Calculated properties

a-InGaO (In:Ga = 1:1), O atom (bonded to 1 In and 2 Ga; 1.64 Å from the defect) at interstitial H (charge +1; as a hydroxyl; nearest metals Ga at 2.3 Å, Ga at 2.3 Å, Ga at 2.5 Å, Ga at 2.9 Å and In at 3.2 Å)
functional: DFT-r2SCAN
remark: not checked against measurements; a learned potential made the glass; without the cell's charged background, about 0.2 eV higher per unit of positive charge; with the core hole its sign may differ
initial-state ΔBE(O 1s) vs. the O mean in the defect-free film: 0.30 eV
initial-state O 1s core-level binding energy shift relative to the same atom in the defect-free structure: 0.79 eV

amorphous In-Ga-Zn oxide (In:Ga:Zn = 2:1:1), O atom (bonded to 2 In and 2 Zn; to 2 In and 1 Zn without the defect; 3.42 Å from the defect) at interstitial H (charge +1; as a hydroxyl; nearest metals Zn at 2.3 Å, Ga at 2.4 Å, Zn at 2.9 Å, Zn at 3.0 Å and In at 3.0 Å)
functional: DFT-r2SCAN
remark: not checked against measurements; a learned potential made the glass; the structure isn't a minimum in HSE06; without the cell's charged background, about 0.2 eV higher per unit of positive charge; with the core hole its sign may differ
initial-state ΔBE(O 1s) vs. the O mean in the defect-free film: 0.10 eV
initial-state O 1s core-level binding energy shift relative to the same atom in the defect-free structure: 0.65 eV

low-density amorphous InGaZnO4 (5.24 g/cm³), O atom (bonded to 1 In and 2 Ga; 2.84 Å from the defect) at an O vacancy (charge 0; the missing O was bonded to 2 Ga and 2 Zn; nearest metals Ga at 1.5 Å, Ga at 1.6 Å, Zn at 2.5 Å, Zn at 3.3 Å and Zn at 3.6 Å)
functional: DFT-r2SCAN
remark: not checked against measurements; a learned potential made the glass; with the core hole its sign may differ
initial-state ΔBE(O 1s) vs. the O mean in the defect-free film: 0.24 eV
initial-state O 1s core-level binding energy shift relative to the same atom in the defect-free structure: -0.24 eV

amorphous In-Ga-Zn-O (In:Ga:Zn = 1:1:2), O atom (bonded to 1 In and 3 Zn; 3.15 Å from the defect) at an O vacancy (charge 0; the missing O was bonded to 1 Ga and 3 Zn; nearest metals Ga at 1.4 Å, Zn at 1.7 Å, Zn at 2.0 Å, Zn at 2.2 Å and In at 2.9 Å)
functional: DFT-r2SCAN
remark: not checked against measurements; a learned potential made the glass; with the core hole its sign may differ
initial-state ΔBE(O 1s) vs. the O mean in the defect-free film: -0.08 eV
initial-state O 1s core-level binding energy shift relative to the same atom in the defect-free structure: 0.00 eV

amorphous In-Ga-Zn oxide (In:Ga:Zn = 3:1:2), O atom (bonded to 3 In and 1 Zn; 2.95 Å from the defect) at an O vacancy holding one H (charge +1; as H on metal; the missing O was bonded to 4 In; nearest metals In at 2.1 Å, In at 2.3 Å, In at 2.3 Å, In at 2.5 Å and Ga at 3.5 Å)
functional: DFT-r2SCAN
remark: not checked against measurements; a learned potential made the glass; without the cell's charged background, about 0.2 eV higher per unit of positive charge; with the core hole its sign may differ
initial-state ΔBE(O 1s) vs. the O mean in the defect-free film: 0.39 eV
initial-state O 1s core-level binding energy shift relative to the same atom in the defect-free structure: 0.30 eV

amorphous In-Ga-Zn-O (In:Ga:Zn = 2:3:1), O atom (bonded to 1 In, 1 Ga and 2 Zn; 3.20 Å from the defect) at an O vacancy holding one H (charge -1; as H on metal; the missing O was bonded to 1 In, 2 Ga and 1 Zn; nearest metals Zn at 1.5 Å, Ga at 1.8 Å, Ga at 2.1 Å, Zn at 2.6 Å and In at 3.6 Å)
functional: DFT-r2SCAN
remark: not checked against measurements; a learned potential made the glass; metals trap two of the electrons, and in HSE06 such forms are almost never as stable as charge +1; without the cell's charged background, about 0.2 eV higher per unit of positive charge; with the core hole its sign may differ
initial-state ΔBE(O 1s) vs. the O mean in the defect-free film: 0.01 eV
initial-state O 1s core-level binding energy shift relative to the same atom in the defect-free structure: -0.03 eV

amorphous form of In2O3, O atom (of a hydroxyl; neighbours In at 2.31 Å (which has 6 O), In at 2.32 Å (6 O), In at 2.49 Å (6 O); H at 0.970 Å; 0.97 Å from the defect) at interstitial H (charge -1; as a hydroxyl; nearest metals In at 2.6 Å, In at 2.7 Å, In at 2.7 Å, In at 2.8 Å and In at 2.9 Å)
functional: DFT-r2SCAN
remark: not checked against measurements; a learned potential made the glass; it may ionize in a larger cell; metals trap two of the electrons, and in HSE06 such forms are almost never as stable as charge +1; without the cell's charged background, about 0.2 eV higher per unit of positive charge; with the core hole its sign may differ
initial-state ΔBE(O 1s) vs. the O mean in the defect-free film: 0.73 eV
initial-state O 1s core-level binding energy shift relative to the same atom in the defect-free structure: 0.96 eV

a-GaZnO (Ga:Zn = 1:1), O atom (bonded to 3 Ga and 1 Zn; to 2 Ga and 1 Zn without the defect; 2.72 Å from the defect) at an O vacancy holding one H (charge -1; as H on metal; the missing O was bonded to 2 Ga and 2 Zn; nearest metals Zn at 1.9 Å, Ga at 2.1 Å, Ga at 2.1 Å, Zn at 2.2 Å and Zn at 3.2 Å)
functional: DFT-r2SCAN
remark: not checked against measurements; a learned potential made the glass; metals trap two of the electrons, and in HSE06 such forms are almost never as stable as charge +1; without the cell's charged background, about 0.2 eV higher per unit of positive charge; with the core hole its sign may differ
initial-state ΔBE(O 1s) vs. the O mean in the defect-free film: 0.42 eV
initial-state O 1s core-level binding energy shift relative to the same atom in the defect-free structure: 0.34 eV

a-InGaO (In:Ga = 3:1), O atom (bonded to 3 In; to 4 In without the defect; 3.11 Å from the defect) at an O vacancy holding one H (charge -1; as H on metal; the missing O was bonded to 3 In and 1 Ga; nearest metals In at 2.1 Å, Ga at 2.2 Å, In at 2.5 Å, In at 2.7 Å and In at 3.7 Å)
functional: DFT-r2SCAN
remark: not checked against measurements; a learned potential made the glass; it may ionize in a larger cell; metals trap two of the electrons, and in HSE06 such forms are almost never as stable as charge +1; without the cell's charged background, about 0.2 eV higher per unit of positive charge; with the core hole its sign may differ
initial-state ΔBE(O 1s) vs. the O mean in the defect-free film: -0.27 eV
initial-state O 1s core-level binding energy shift relative to the same atom in the defect-free structure: -0.33 eV

a-InZnO (In:Zn = 5:1), O atom (bonded to 3 In and 1 Zn; 2.82 Å from the defect) at an O vacancy holding one H (charge +1; as H on metal; the missing O was bonded to 3 In; nearest metals In at 2.1 Å, In at 2.3 Å, In at 2.5 Å, In at 3.1 Å and In at 3.2 Å)
functional: DFT-r2SCAN
remark: not checked against measurements; a learned potential made the glass; without the cell's charged background, about 0.2 eV higher per unit of positive charge; with the core hole its sign may differ
initial-state ΔBE(O 1s) vs. the O mean in the defect-free film: 0.38 eV
initial-state O 1s core-level binding energy shift relative to the same atom in the defect-free structure: 0.05 eV

amorphous In-Ga-Zn-O (In:Ga:Zn = 1:3:2), O atom (bonded to 2 Ga and 1 Zn; 3.08 Å from the defect) at interstitial H (charge +1; as a hydroxyl; nearest metals Zn at 2.4 Å, In at 2.4 Å, Zn at 2.5 Å, Zn at 2.7 Å and Zn at 2.7 Å)
functional: DFT-r2SCAN
remark: not checked against measurements; a learned potential made the glass; without the cell's charged background, about 0.2 eV higher per unit of positive charge; with the core hole its sign may differ
initial-state ΔBE(O 1s) vs. the O mean in the defect-free film: -0.22 eV
initial-state O 1s core-level binding energy shift relative to the same atom in the defect-free structure: 0.20 eV

amorphous In-Ga-Zn-O (In:Ga:Zn = 1:1:4), O atom (bonded to 1 In, 1 Ga and 1 Zn; 3.73 Å from the defect) at an O vacancy (charge 0; the missing O was bonded to 1 In, 1 Ga and 1 Zn; nearest metals In at 1.9 Å, Zn at 2.0 Å, Ga at 2.0 Å, Zn at 3.2 Å and Zn at 3.3 Å)
functional: DFT-r2SCAN
remark: not checked against measurements; a learned potential made the glass; it may ionize in a larger cell; with the core hole its sign may differ
initial-state ΔBE(O 1s) vs. the O mean in the defect-free film: 0.30 eV
initial-state O 1s core-level binding energy shift relative to the same atom in the defect-free structure: 0.05 eV